{"compound": "β-Si3N4(0001) with 6.0 OH/nm² and 6.0 NH/nm²", "system": "reaction O-[C3H9Si]* + Hf(NMe2)4 → O-Hf(NMe2)3* + [C3H9Si]NMe2 (Hf(NMe2)4 = tetrakis(dimethylamido)hafnium) at a full inhibitor layer of (dimethylamino)trimethylsilane (bound by SiMe3(NMe2) + H* → SiC3H9* + C2H7N; 2.0 per nm²), A = 1.50 nm² per cell", "method": "rev-vdW-DF2//r²SCAN+rVV10", "remark": "not checked against measurements; from a constrained structure, not a true saddle; the slab has a lower form", "apparent activation energy relative to the separated reactants [eV]": 2.07, "ΔE‡ (from the adsorbed state) [eV]": 2.53}
{"compound": "a-SiO2 (1 OH per 6 Si, Si36O75H6 supercell)", "system": "reaction Si-O + H2O → Si-OH + H-O of one molecule with one Si-O bond, at one Si–O–Si linkage of 152°, 1.62 Å breaking bond selected for a low-energy final state, target Si bonded to 4 O, leaving O to 2 Si", "method": "r²SCAN on r²SCAN+rVV10 geometries", "remark": "barely checked against measurements; the glass is a bond-switching model; probably about 0.2 eV too low, to judge by coupled cluster on molecules", "E(TS) − E(free molecule) − E(empty glass) [eV]": 1.04, "activation energy relative to the molecule's lowest-energy state next to the bond [eV]": 1.65}
{"compound": "amorphous SiO2 with 4.1 OH per nm²", "system": "reaction [C5H12O2Si]H* + RuO4 → [C5H12O2Si]ORuO2(OH)* at a full inhibitor layer of trimethoxy(propyl)silane (bound by Si(nPr)(OMe)3 + H* → SiC5H13O2* + CH4O; 2.8 per nm²), 1.45 nm² cell", "method": "optB88-vdW//r²SCAN+rVV10", "remark": "not checked against measurements; an unconfirmed saddle; one patch of a glass that a learned potential made; the slab has a lower form", "apparent activation energy relative to the separated reactants [eV]": 0.43, "ΔE‡ (from the adsorbed state) [eV]": 0.88}
{"compound": "amorphous HfO2 film surface with an areal OH density of 6.7/nm²", "system": "reaction O-H* + HfCp2Me2 → O-Hf(C5H5)2Me* + CH4 (HfCp2Me2 = bis(cyclopentadienyl)dimethylhafnium) at a full inhibitor layer of (dimethylamino)trimethylsilane (bound by SiMe3(NMe2) + H* → SiC3H9* + C2H7N; 2.5 per nm²), less one molecule per cell,, A = 1.19 nm² per cell", "method": "ωB97M-V//r²SCAN+rVV10", "remark": "not checked against measurements; one patch of a glass that a learned potential made", "apparent activation energy relative to the separated reactants [eV]": 0.21, "ΔE‡ (from the adsorbed state) [eV]": 1.46, "change in transition-state energy due to the inhibitor (inhibited − uninhibited, most favorable site on each) [eV]": 0.54, "adsorbed-product state energy with respect to the isolated reactants [eV]": -1.97, "reaction energy from the separated reactants to the separated products [eV]": -2.18}
{"compound": "clean (0001) surface of ruthenium", "system": "reaction Hf(MeCp)2Me(OMe) → C14H19HfO* + H* (by C-H scission; Hf(MeCp)2Me(OMe) = methoxo(methyl)bis(methylcyclopentadienyl)hafnium) at a full inhibitor layer of butylphosphonic acid (bound by BuPO3H2 → PC4H10O3* + ½ H2; 5.7 per nm²), less one molecule per cell,, A = 1.57 nm² per cell", "method": "r²SCAN+rVV10", "remark": "not checked against measurements; a higher saddle may lie on the way; an unconfirmed saddle; the reference layer relaxed to a lower form", "apparent activation energy relative to the separated reactants [eV]": 2.51, "ΔE‡ (from the adsorbed state) [eV]": 3.26, "change in transition-state energy due to the inhibitor (inhibited − uninhibited, most favorable site on each) [eV]": 4.84}
{"compound": "bare Cu(111)", "system": "reaction HfCl4 → HfCl3* + Cl* at a full inhibitor layer of hexafluoroacetylacetone (enol) (bound by Hhfac → C5HO2F6* + ½ H2; 2.7 per nm²), less one molecule per cell,, 1.48 nm² cell", "method": "optB88-vdW//r²SCAN+rVV10", "remark": "not checked against measurements; the inhibitors move aside, over an unknown barrier", "apparent activation energy relative to the separated reactants [eV]": -0.60, "ΔE‡ (from the adsorbed state) [eV]": 0.26, "change in transition-state energy due to the inhibitor (inhibited − uninhibited, most favorable site on each) [eV]": 0.11, "adsorbed-product state energy with respect to the isolated reactants [eV]": -0.70}
{"compound": "amorphous Al2O3 with 7.2 OH per nm²", "system": "reaction O-H* + Hf(MeCp)2Me(OMe) → O-Hf(MeCp)2Me* + MeOH (Hf(MeCp)2Me(OMe) = methoxo(methyl)bis(methylcyclopentadienyl)hafnium), 2.22 nm² cell", "method": "rev-vdW-DF2//r²SCAN+rVV10", "remark": "r2SCAN+rVV10 missed its lab check on barriers; a lower path may exist; one patch of a glass that a learned potential made; the slab has a lower form", "apparent activation energy relative to the separated reactants [eV]": -0.52}
{"compound": "bare (100) face of TiN", "system": "reaction MoCl5 → MoCl4* + Cl* at a full inhibitor layer of pivalic acid (bound by tBuCOOH → C5H9O2* + ½ H2; 3.9 per nm²), less one molecule per cell,, A = 1.78 nm² per cell", "method": "rev-vdW-DF2//r²SCAN+rVV10", "remark": "not checked against measurements", "apparent activation energy relative to the separated reactants [eV]": -0.59, "change in transition-state energy due to the inhibitor (inhibited − uninhibited, most favorable site on each) [eV]": 4.23}
{"compound": "amorphous silicon nitride with 20 at.% incorporated H (SiN:H, simulated as Si44N62H26)", "system": "reaction Si-H + NH3 → Si-NH2 + H2 of one molecule with one Si-H bond, scissile bond 1.48 Å, one site picked for a low-lying TS, Si reaction center bound to H (1.48 Å), N (1.72 Å), N (1.73 Å) and N (1.75 Å), departing H bound to 1 Si", "method": "r²SCAN+rVV10", "remark": "barely checked against measurements; the glass is a bond-switching model; probably about 0.2 eV too low, to judge by coupled cluster on molecules; the highest of 2 saddles", "E(TS) − E(free molecule) − E(empty glass) [eV]": 0.92, "activation energy relative to the molecule's lowest-energy state next to the bond [eV]": 0.65}
{"compound": "Cu2O(100) with 5.6 bridging OH per nm² (a model of copper's native oxide)", "system": "reaction O-H* + HfI4 → O-HfI3* + HI, 1.43 nm² cell", "method": "optB88-vdW//r²SCAN+rVV10", "remark": "r2SCAN+rVV10 missed its lab check on barriers", "apparent activation energy relative to the separated reactants [eV]": -0.67}
{"compound": "clean (110) surface of tungsten", "system": "reaction HfCp(NMe2)3 → C11H22HfN3* + H* (by C-H scission; HfCp(NMe2)3 = (cyclopentadienyl)tris(dimethylamido)hafnium) at a full inhibitor layer of acetic acid (bound by AcOH → C2H3O2* + ½ H2; 7.4 per nm²), A = 1.48 nm² per cell", "method": "optB88-vdW//r²SCAN+rVV10", "remark": "not checked against measurements; from a constrained structure, not a true saddle; the inhibitors move aside, over an unknown barrier", "apparent activation energy relative to the separated reactants [eV]": 3.67, "ΔE‡ (from the adsorbed state) [eV]": 4.46, "change in transition-state energy due to the inhibitor (inhibited − uninhibited, most favorable site on each) [eV]": 6.19}
{"compound": "CaMgSi2O6 (amorphous)", "system": "reaction Mg-O + H2O → Mg-OH + H-O of one molecule with one Mg-O bond, minimum over the sampled bonds of this type", "method": "PBE0-D3(BJ) on r²SCAN+rVV10 geometries", "remark": "barely checked against measurements; a learned potential made the glass; probably about 0.2 eV too low, to judge by coupled cluster on molecules; the search is unsure in glasses with a metal; the molecule may have easier ways to react; the attacked bond doesn't fully break; includes a lasting rearrangement of the glass", "E(TS) − E(free molecule) − E(empty glass) [eV]": -0.83}
{"compound": "amorphous InGaZnO4", "system": "reaction Zn-O + H2O → Zn-OH + H-O of one molecule with one Zn-O bond, at one 2.05 Å bond picked for a low transition state, with the attacked Zn bonded to 4 O, and the leaving O to 2 Ga and 2 Zn at angles of 99°, 113° and 126° to the bond", "method": "r²SCAN on r²SCAN+rVV10 geometries", "remark": "barely checked against measurements; a learned potential made the glass; other bonds change too; probably about 0.2 eV too low, to judge by coupled cluster on molecules; the search is unsure in glasses with a metal", "E(TS) − E(free molecule) − E(empty glass) [eV]": 0.25, "activation energy relative to the molecule's lowest-energy state next to the bond [eV]": 1.18}
{"compound": "hydroxylated monoclinic ZrO2(-111), with 4.5 bridging OH per nm²", "system": "reaction [C6H5N]H* + HfCl4 → [C6H5N]HfCl3* + HCl at a full inhibitor layer of aniline (bound by aniline + OH* → C6H6N* + H2O; 2.3 per nm²), less one molecule per cell,, 1.33 nm² cell", "method": "r²SCAN+rVV10", "remark": "not checked against measurements; a higher saddle may lie on the way; from a constrained structure, not a true saddle", "apparent activation energy relative to the separated reactants [eV]": -1.35, "ΔE‡ (from the adsorbed state) [eV]": 1.56}
{"compound": "amorphous MoO3 with 4.1 OH/nm² (model of the native oxide on Mo)", "system": "reaction O-H* + Ru(tmm)(CO)3 → O-Ru(CO)3(tmm·H)* (Ru(tmm)(CO)3 = tricarbonyl(trimethylenemethane)ruthenium) at a full inhibitor layer of (dimethylamino)trimethylsilane (bound by SiMe3(NMe2) + H* → SiC3H9* + C2H7N; 2.7 per nm²), less one molecule per cell,, A = 1.46 nm² per cell", "method": "rev-vdW-DF2//r²SCAN+rVV10", "remark": "not checked against measurements; from a constrained structure, not a true saddle; one patch of a glass that a learned potential made", "apparent activation energy relative to the separated reactants [eV]": 0.04, "change in transition-state energy due to the inhibitor (inhibited − uninhibited, most favorable site on each) [eV]": -0.14}
{"compound": "clean (110) surface of molybdenum", "system": "reaction MoOF4 → MoOF3* + F* at a full inhibitor layer of bis(dimethylamino)dimethylsilane (bound by SiMe2(NMe2)2 → SiC6H17N2* + ½ H2; 2.0 per nm²), less one molecule per cell,, A = 1.54 nm² per cell", "method": "r²SCAN+rVV10", "remark": "not checked against measurements", "apparent activation energy relative to the separated reactants [eV]": -4.38, "ΔE‡ (from the adsorbed state) [eV]": 0.16, "adsorbed-product state energy with respect to the isolated reactants [eV]": -4.71}
{"compound": "clean Si(001)-2×1 with a single P atom at the nearest non-bonded equivalent surface site", "system": "reaction AsH3(g) → AsH2* + H* (dissociative adsorption) at the two atoms of one dimer (bare Si and bare Si), A = 2.36 nm² per surface cell", "method": "HSE06-D3(BJ)//r²SCAN+rVV10", "remark": "r2SCAN+rVV10 missed its lab check on barriers", "TS energy vs. separated reactants [eV]": -0.52, "reverse barrier [eV]": 2.14}
{"compound": "Hf2Si2O5N2 (amorphous)", "system": "reaction Hf-O + H2O → Hf-OH + H-O of one molecule with one Hf-O bond, for one 2.02 Å bond between the attacked Hf (bound to 3 O, 2 N) and the leaving O (bound to 3 Hf, at 122° and 133° to the bond), selected for a low-energy transition state", "method": "PBE0-D3(BJ) on r²SCAN+rVV10 geometries", "remark": "barely checked against measurements; a learned potential made the glass; other bonds change too; probably about 0.2 eV too low, to judge by coupled cluster on molecules; the search is unsure in glasses with a metal; the attacked bond doesn't fully break", "E(TS) − E(free molecule) − E(empty glass) [eV]": -0.88, "activation energy relative to the molecule's lowest-energy state next to the bond [eV]": 0.80}
{"compound": "hydrogenated amorphous Si network (H12Si108) in which 10% of the atoms are H", "system": "reaction Si-H + H2O → Si-OH + H2 of one molecule with one Si-H bond, at one 1.5 Å bond picked for a low transition state, with the attacked Si bonded to H at 1.50, Si at 2.30, Si at 2.32 and Si at 2.32 Å, and the leaving H to 1 Si", "method": "rev-vdW-DF2 on r²SCAN+rVV10 geometries", "remark": "barely checked against measurements; a learned potential made the glass; some cells of the glass have a lower form; probably about 0.2 eV too low, to judge by coupled cluster on molecules", "E(TS) − E(free molecule) − E(empty glass) [eV]": 1.06}
{"compound": "organosilicate glass (SiCOH) with two methyl groups to three Si (modelled as Si27C18O45H54)", "system": "reaction Si-O + HF → Si-F + H-O of one molecule with one Si-O bond, at one 1.64 Å bond picked for a low transition state, with the attacked Si bonded to 3 O and 1 C, and the leaving O to 2 Si at an angle of 127° to the bond", "method": "PBE0-D3(BJ) on r²SCAN+rVV10 geometries", "remark": "barely checked against measurements; the glass is a bond-switching model; probably about 0.2 eV too low, to judge by coupled cluster on molecules", "E(TS) − E(free molecule) − E(empty glass) [eV]": 0.73, "activation energy relative to the molecule's lowest-energy state next to the bond [eV]": 1.11}
{"compound": "amorphous RuO2 film on Ru(0001) bearing 3.8 OH/nm² (model of the native oxide on Ru)", "system": "reaction O-H* + Ru(tmm)(CO)3 → O-Ru(CO)3(tmm·H)* (Ru(tmm)(CO)3 = tricarbonyl(trimethylenemethane)ruthenium) at a full inhibitor layer of butanethiol (bound by BuSH + OH* → C4H9S* + H2O; 3.8 per nm²), less one molecule per cell,, A = 1.57 nm² per cell", "method": "optB88-vdW//r²SCAN+rVV10", "remark": "not checked against measurements; a higher saddle may lie on the way; an unconfirmed saddle; its electronic state is in doubt; one patch of a glass that a learned potential made; the reference layer relaxed to a lower form", "apparent activation energy relative to the separated reactants [eV]": 1.13, "ΔE‡ (from the adsorbed state) [eV]": 1.86, "change in transition-state energy due to the inhibitor (inhibited − uninhibited, most favorable site on each) [eV]": 1.32}
{"compound": "borophosphosilicate glass with a 3:2:14 molar ratio of boron to phosphorus to silicon (model composition Si28B6P4O75)", "system": "reaction P-O + H2O → P-OH + H-O of one molecule with one P-O bond, one representative 1.56 Å P–O bond in a 147° P–O–Si linkage, with 4 O ligands on the attacked P and 1 P and 1 Si on the leaving O", "method": "rev-vdW-DF2 on r²SCAN+rVV10 geometries", "remark": "barely checked against measurements; the glass is a bond-switching model; other bonds change too; probably about 0.2 eV too low, to judge by coupled cluster on molecules; the highest of 2 saddles; the H passes by way of another atom; a higher saddle may lie on the way", "E(TS) − E(free molecule) − E(empty glass) [eV]": 1.11}
{"compound": "amorphous hydrogenated silicon carbonitride (a-SiCN:H) containing 39 at.% hydrogen (Si36N22C28H54 model)", "system": "reaction Si-N + H2O → Si-OH + H-N of one molecule with one Si-N bond, single representative site, Si-N length 1.72 Å, attacked Si coordination 3 N + 1 C, leaving N coordination 1 H + 2 Si, angles at N of 118 and 128 deg to the bond", "method": "PBE0-D3(BJ) on r²SCAN+rVV10 geometries", "remark": "barely checked against measurements; the glass is a bond-switching model; other bonds change too; probably about 0.2 eV too low, to judge by coupled cluster on molecules; leaves out any barrier to the bond's final parting", "E(TS) − E(free molecule) − E(empty glass) [eV]": 1.70, "activation energy relative to the molecule's lowest-energy state next to the bond [eV]": 1.94}
{"compound": "amorphous organosilicate dielectric (SiCOH) averaging 0.33 methyl groups per silicon atom (simulated as Si30C10O55H30)", "system": "reaction Si-CH3 + HCl → Si-Cl + CH4 of one molecule with one Si-CH3 bond, scission of one 1.84 Å bond chosen for its low-energy product, with 3 O and 1 C around the attacked silicon and 3 H and 1 Si around the leaving carbon, whose other bonds lie 111°, 111° and 111° from it", "method": "rev-vdW-DF2 on r²SCAN+rVV10 geometries", "remark": "barely checked against measurements; the glass is a bond-switching model; probably about 0.2 eV too low, to judge by coupled cluster on molecules", "E(TS) − E(free molecule) − E(empty glass) [eV]": 1.77, "activation energy relative to the molecule's lowest-energy state next to the bond [eV]": 2.21}
{"compound": "amorphous hydrogenated silicon carbide (a-SiC:H) containing 42 at.% hydrogen (Si40C44H60 model)", "system": "reaction Si-C + NH3 → Si-NH2 + H-C of one molecule with one Si-C bond, at one 1.91 Å bond picked for a low transition state and for a low product, with the attacked Si bonded to 1 H and 3 C, and the leaving C to 1 H and 3 Si at angles of 101°, 103° and 131° to the bond", "method": "rev-vdW-DF2 on r²SCAN+rVV10 geometries", "remark": "barely checked against measurements; the glass is a bond-switching model; probably about 0.2 eV too low, to judge by coupled cluster on molecules", "E(TS) − E(free molecule) − E(empty glass) [eV]": 1.05, "activation energy relative to the molecule's lowest-energy state next to the bond [eV]": 0.90}
{"compound": "hydrogenated amorphous silicon carbonitride (SiCN:H) with 21% H (modelled as Si46N32C26H28)", "system": "reaction Si-N + H2O → Si-OH + H-N of one molecule with one Si-N bond, at one 1.84 Å bond picked for a low transition state, with the attacked Si bonded to 1 N and 3 C, and the leaving N to 3 Si at angles of 84° and 132° to the bond", "method": "r²SCAN on r²SCAN+rVV10 geometries", "remark": "barely checked against measurements; the glass is a bond-switching model; this glass's gap and easiest reactions may be those of defects; probably about 0.2 eV too low, to judge by coupled cluster on molecules", "E(TS) − E(free molecule) − E(empty glass) [eV]": 0.21, "activation energy relative to the molecule's lowest-energy state next to the bond [eV]": 0.45}
{"compound": "MgAl2O4 (amorphous)", "system": "reaction Al-O + H2O → Al-OH + H-O of one molecule with one Al-O bond, Al–O scission at a site chosen as representative, 1.91 Å bond, target Al bound to 6 O, leaving-group O shared by 3 Al and 1 Mg at 91°, 95° and 166° to the cleaved bond", "method": "rev-vdW-DF2 on r²SCAN+rVV10 geometries", "remark": "barely checked against measurements; a learned potential made the glass; other bonds change too; probably about 0.2 eV too low, to judge by coupled cluster on molecules; the search is unsure in glasses with a metal", "E(TS) − E(free molecule) − E(empty glass) [eV]": 2.19}